DFT results

monoclinic Ca6 N1 Pt2 (space group P2_1/c, No. 14) by r2SCAN -> formation energy -0.8 eV/atom
orthorhombic B56 Mg8 O1 (space group Pmm2, No. 25), no spin by r2SCAN -> formation energy -0.2 eV/atom
orthorhombic Nb1 Te5 (space group Cmcm, No. 63) by r2SCAN -> formation energy -0.3 eV/atom
orthorhombic Cs1 F3 Na2 (space group Immm, No. 71) by r2SCAN+rVV10 -> formation energy -2.9 eV/atom
cubic Ba3 In4 Ir4 (space group I-43m, No. 217) by r2SCAN -> formation energy -0.4 eV/atom
triclinic In1 O12 Y7 (space group P1, No. 1), no spin by r2SCAN -> formation energy -3.6 eV/atom
orthorhombic Cu16 Mo7 O32 Te1 (space group I222, No. 23) by r2SCANh -> formation energy -1.3 eV/atom
spinel ZnSc2O4 by r2SCAN+rVV10 -> formation energy -3.2 eV/atom
tetragonal Bi15 Fe1 O64 V16 (space group I-4m2, No. 119) by r2SCAN -> formation energy -2.1 eV/atom
RbZnAuS2 (space group Cmme) by r2SCAN+rVV10 -> formation energy -0.9 eV/atom
Rb2MoO4 (space group Pnma) by r2SCAN+rVV10 -> formation energy -2.3 eV/atom [measured: Rb2MoO4 (C2/m): formation enthalpy = -1493.7 kJ/mol]
LaPrCr2O6 (space group Pmc21) by r2SCAN+rVV10 -> formation energy -3.2 eV/atom
tetragonal Be1 Mg1 Se2 (space group I-42d, No. 122) by r2SCAN+rVV10 -> formation energy -1.2 eV/atom
tetragonal Ir2 Li1 Zn4 (space group I4/mmm, No. 139) by r2SCAN -> formation energy -0.3 eV/atom
YGaSe3 (space group Cmc21) by rev-vdW-DF2 -> formation energy -1.2 eV/atom
AgCuZnGeTe4 (space group I-4) by HSE06 -> formation energy -0.3 eV/atom
orthorhombic Pd3 Si1 Y4 (space group Pmm2, No. 25) by r2SCAN+rVV10 -> formation energy -0.9 eV/atom
tetragonal O6 Rh2 W1 (space group P4_2/mnm, No. 136) by PBEsol -> formation energy -1.4 eV/atom
MnCr2O4 (space group Fd-3m) by r2SCAN+U+rVV10 -> formation energy -2.3 eV/atom
trigonal B1 Ru36 (space group P-3m1, No. 164), no spin by r2SCAN -> formation energy 0.0 eV/atom
cubic As15 Ni1 Zr16 (space group Im-3m, No. 229) by r2SCAN -> formation energy -1.2 eV/atom
rhombohedral Ca4 Se3 (space group R-3m, No. 166) by r2SCAN -> formation energy -1.9 eV/atom
Heusler Co2HfSn (space group Fm-3m) by r2SCAN -> formation energy -0.4 eV/atom
Sc6TeSe3 (space group P21/m) by r2SCAN -> formation energy -1.3 eV/atom